DFT results

1. Zr₄Al₂CN (space group P3̄1m, trigonal): DFT-PBEsol ρ 5.586 g cm⁻³, mean distance to the closest neighbouring atom 2.441 angstrom, lattice parameter along the a axis 5.644 angstrom, unit cell dimension c 14.38 angstrom
2. NaCuPdH₄ (space group I4̄m2, tetragonal): DFT-PBE ρ 4.523 g cm⁻³, mean distance to the closest neighbouring atom 1.841 angstrom, lattice parameter along the a axis 4.952 angstrom, unit cell dimension c 5.898 angstrom, average distance from the Cu site to its 8 nearest neighbors 2.291 angstrom
3. NbC (space group P63/mmc): DFT-PBEsol ρ 6.750 g cm⁻³, mean distance to the closest neighbouring atom 2.123 angstrom, lattice parameter along the a axis 3.678 angstrom, unit cell dimension c 4.407 angstrom, average distance from the Nb site to its 5 nearest neighbors 2.155 angstrom [measured: NbC (Fm-3m): density 7780 kg/m³ (298 K)]
4. Zn₃S₂Se (space group Imm2, orthorhombic): DFT-PBEsol ρ 4.646 g cm⁻³, mean distance to the closest neighbouring atom 2.337 angstrom, lattice parameter along the a axis 3.852 angstrom, cell length b 11.56 angstrom, unit cell dimension c 5.446 angstrom, average distance from the Zn site to its 4 nearest neighbors 2.360 angstrom
5. MnCoPd₃Fe₃ (space group P4̄m2, tetragonal): DFT-PBEsol ρ 9.611 g cm⁻³, mean distance to the closest neighbouring atom 2.570 angstrom, lattice parameter along the a axis 3.700 angstrom, unit cell dimension c 7.579 angstrom, average distance from the Fe site to its 12 nearest neighbors 2.620 angstrom
6. Cd₂Be₂ZnTe₅ (space group R3m, rhombohedral): DFT (r2SCAN) ρ 5.473 g cm⁻³, mean distance to the closest neighbouring atom 2.569 angstrom, lattice parameter along the a axis 4.304 angstrom, unit cell dimension c 53.69 angstrom, average distance from the Be site to its 4 nearest neighbors 2.549 angstrom
7. NdS (space group Fm3̄m, cubic), biaxial ε_∥ = -1%, (001) plane: DFT-PBE ρ 6.169 g cm⁻³, mean distance to the closest neighbouring atom 2.863 angstrom, shortest S–X distance (X in the first shell) 2.863 angstrom, maximum first-shell bond length around sulfur 2.896 angstrom, strain perpendicular to the (001) plane 0.149 % [measured: unstrained NdS (cubic, Fm-3m): density 6.36 g/cm³ (theoretical density)]
8. SbB₅N₆ (space group P6̄m2, hexagonal): PBE+D3(BJ) ρ 3.257 g cm⁻³, mean distance to the closest neighbouring atom 1.652 angstrom, lattice parameter along the a axis 2.861 angstrom, unit cell dimension c 18.69 angstrom, average distance from the Sb site to its 3 nearest neighbors 1.652 angstrom
9. D022 MoAl₃: DFT-PBEsol ρ 4.929 g cm⁻³, mean distance to the closest neighbouring atom 2.675 angstrom, lattice parameter along the a axis 3.783 angstrom, unit cell dimension c 8.327 angstrom, average distance from the Mo site to its 12 nearest neighbors 2.767 angstrom
10. Fe2HfO4 (space group Fd-3m): DFT-PBE ρ 6.972 g cm⁻³, mean distance to the closest neighbouring atom 2.027 angstrom, lattice parameter along the a axis 8.771 angstrom, average distance from the Hf site to its 4 nearest neighbors 1.979 angstrom
11. PdNiGe₂ (space group Pmn2₁, orthorhombic): DFT-PBEsol ρ 8.856 g cm⁻³, mean distance to the closest neighbouring atom 2.406 angstrom, lattice parameter along the a axis 3.511 angstrom, cell length b 5.540 angstrom, unit cell dimension c 5.985 angstrom, average distance from the Pd site to its 10 nearest neighbors 2.649 angstrom
12. Ta2NbPO10 (space group Pm): DFT-PBE ρ 5.744 g cm⁻³, mean distance to the closest neighbouring atom 1.779 angstrom, lattice parameter along the a axis 4.026 angstrom, cell length b 3.789 angstrom, unit cell dimension c 12.24 angstrom, ∠(a, c) of the conventional cell 90.53 °
13. CsGeFI₂ (space group Pm, monoclinic): DFT-PBEsol ρ 4.351 g cm⁻³, mean distance to the closest neighbouring atom 2.669 angstrom, lattice parameter along the a axis 5.966 angstrom, cell length b 7.899 angstrom, unit cell dimension c 7.768 angstrom, ∠(a, c) of the conventional cell 94.20 °
14. MnNiSb2S6 (space group C2): rev-vdW-DF2 ρ 4.479 g cm⁻³, mean distance to the closest neighbouring atom 2.365 angstrom, lattice parameter along the a axis 6.364 angstrom, cell length b 10.78 angstrom, unit cell dimension c 6.332 angstrom, ∠(a, c) of the conventional cell 110.3 °
15. B₃SbP₄ (space group P4̄m2, tetragonal): DFT-PBEsol ρ 3.921 g cm⁻³, mean distance to the closest neighbouring atom 2.068 angstrom, lattice parameter along the a axis 3.137 angstrom, unit cell dimension c 11.97 angstrom, average distance from the Sb site to its 4 nearest neighbors 3.003 angstrom
16. rorisite (CaFCl): DFT (r2SCAN) ρ 3.049 g cm⁻³, mean distance to the closest neighbouring atom 2.553 angstrom, lattice parameter along the a axis 3.878 angstrom, unit cell dimension c 6.846 angstrom, average distance from the Ca site to its 4 nearest neighbors 2.353 angstrom [measured: a = 3.9 Å (PbFCl type)]
17. cubic CsPbF₃, biaxial ε_∥ = +1.5%, (001) plane: DFT-PBEsol ρ 5.804 g cm⁻³, mean distance to the closest neighbouring atom 2.614 angstrom, shortest F–X distance (X in the first shell) 2.390 angstrom, maximum first-shell bond length around fluorine 2.438 angstrom, strain perpendicular to the (001) plane -0.512 % [measured: unstrained CsPbF3 (Pm-3m): density 6 g/cm³]
18. MgZnSn2Sb4 (space group I-4): DFT-PBEsol ρ 5.165 g cm⁻³, mean distance to the closest neighbouring atom 2.705 angstrom, lattice parameter along the a axis 6.391 angstrom, unit cell dimension c 12.82 angstrom, average distance from the Sn site to its 4 nearest neighbors 2.829 angstrom
19. Sr₂TiBiSe₆ (space group P4/mmm, tetragonal): DFT-PBE ρ 5.048 g cm⁻³, mean distance to the closest neighbouring atom 2.770 angstrom, lattice parameter along the a axis 5.330 angstrom, unit cell dimension c 10.49 angstrom, average distance from the Bi site to its 6 nearest neighbors 2.714 angstrom
20. wurtzite BP (space group P63mc): DFT-PBE ρ 2.950 g cm⁻³, mean distance to the closest neighbouring atom 1.964 angstrom, lattice parameter along the a axis 3.200 angstrom, unit cell dimension c 5.305 angstrom, average distance from the B site to its 4 nearest neighbors 1.970 angstrom [measured: BP (cubic, F-43m): density 2.97 g/cm³ (theoretical density)]
21. TaVO₅ (space group Pm, monoclinic): DFT-PBE ρ 5.730 g cm⁻³, mean distance to the closest neighbouring atom 1.830 angstrom, lattice parameter along the a axis 3.838 angstrom, cell length b 3.678 angstrom, unit cell dimension c 6.517 angstrom, ∠(a, c) of the conventional cell 100.8 °
22. ScB₃N₄ (space group Pmm2, orthorhombic): rev-vdW-DF2 ρ 2.607 g cm⁻³, mean distance to the closest neighbouring atom 1.523 angstrom, lattice parameter along the a axis 2.663 angstrom, cell length b 6.244 angstrom, unit cell dimension c 5.111 angstrom, average distance from the Sc site to its 3 nearest neighbors 1.850 angstrom
23. GeSc2Te4 (space group I-4m2): DFT-PBE ρ 5.459 g cm⁻³, mean distance to the closest neighbouring atom 2.911 angstrom, lattice parameter along the a axis 5.913 angstrom, unit cell dimension c 11.71 angstrom, average distance from the Sc site to its 6 nearest neighbors 2.939 angstrom
24. Mg₃S₂Se (space group P3m1, trigonal): DFT-PBE ρ 2.456 g cm⁻³, mean distance to the closest neighbouring atom 2.491 angstrom, lattice parameter along the a axis 4.102 angstrom, unit cell dimension c 20.04 angstrom, average distance from the Mg site to its 4 nearest neighbors 2.511 angstrom